DFT-r2SCAN gives Y2Re3Mn3Al2B2 in Cm a crystal density of 8.74 g/cm3, an energy above the convex hull of competing phases of 91 meV per atom, an energy of cohesion of 5.30 eV/atom and a density of states at the Fermi energy of 0.58 per eV per atom.
DFT-r2SCAN gives Ti2TaN2 in C2/m a crystal density of 8.83 g/cm3, an energy above the convex hull of competing phases of 7 meV per atom and a density of states at the Fermi energy of 0.43 per eV per atom.
r2SCAN+rVV10 gives Zn3TeSe2O4 in P1 (no spin) a crystal density of 5.29 g/cm3 and an energy of cohesion of 3.56 eV/atom.
DFT-r2SCAN gives BaRu2O5 in P3m1 a crystal density of 6.91 g/cm3, an energy above the convex hull of competing phases of 33 meV per atom, an energy of cohesion of 5.30 eV/atom and a density of states at the Fermi energy of 0.17 per eV per atom.
r2SCAN+U gives Cu5Cr2TiO8 in C2/m a crystal density of 5.52 g/cm3 and an energy above the convex hull of competing phases of 57 meV per atom.
DFT-r2SCAN predicts that YFeCoB2 in I-4m2 has a crystal density of 6.23 g/cm3, an energy above the convex hull of competing phases of 49 meV per atom, an energy of cohesion of 5.60 eV/atom and a density of states at the Fermi energy of 0.22 per eV per atom.
DFT-r2SCAN gives La3ZrN4 in P2/c a crystal density of 7.07 g/cm3, an energy above the convex hull of competing phases of 34 meV per atom, an energy of cohesion of 6.19 eV/atom and a density of states at the Fermi energy of 0.20 per eV per atom.
DFT-r2SCAN gives CdCo3S4 in P-43m a crystal density of 4.38 g/cm3, an energy above the convex hull of competing phases of 48 meV per atom and an energy of cohesion of 3.92 eV/atom.